Computed values

With HSE06-D3(BJ) on r2SCAN+rVV10 geometries, we obtain for an antiparallel bilayer of SnS2 on GaSe midway between AbbA BaC and AbbA CbA stacking (site order bottom to top, uppercase = anion, coherently strained layers) (remark: not checked against measurements; sensitive to the layer spacing, which this method didn't relax) a relative energy ΔE referenced to AbbA BaC stacking of 21.71 meV per unit cell. With optB86b-vdW, we obtain for an antiparallel bilayer of CdI2-type PbCl2 on InSe in AbbA CbA stacking (site order bottom to top, uppercase = anion, coherently strained layers) (remark: not checked against measurements; sensitive to the choice of valence shells) a relative energy ΔE referenced to AbbA BaC stacking of -0.59 meV per unit cell and a vertical separation between the closest atomic planes of neighboring layers of 2.920 angstrom. With r2SCAN+rVV10, we obtain for an antiparallel bilayer of CdI2-type CaCl2 on InSe midway between AbbA BaC and AbbA CbA stacking (sites lettered from the bottom, anions in capitals, strained to a common lattice) (remark: not checked against measurements) a relative energy ΔE referenced to AbbA BaC stacking of 19.43 meV per unit cell, a vertical separation between the closest atomic planes of neighboring layers of 3.230 angstrom and a potential step (top vacuum minus bottom vacuum) of 72.4 mV. Calculations on an antiparallel bilayer of SnSe2 on GaSe midway between AbbA BaC and AbbA CbA stacking (site order bottom to top, uppercase = anion, coherently strained layers) with HSE06-D3(BJ) on r2SCAN+rVV10 geometries (remark: not checked against measurements; sensitive to the layer spacing, which this method didn't relax) yield a relative energy ΔE referenced to AbbA BaC stacking of 19.79 meV per unit cell. Calculations on an antiparallel bilayer of SnS2 on GaS in AbbA AcB stacking (sites lettered from the bottom, anions in capitals, strained to a common lattice) with rev-vdW-DF2 (remark: not checked against measurements; sensitive to the choice of valence shells) yield a relative energy ΔE referenced to AbbA BaC stacking of 67.43 meV per unit cell and a vertical separation between the closest atomic planes of neighboring layers of 3.700 angstrom.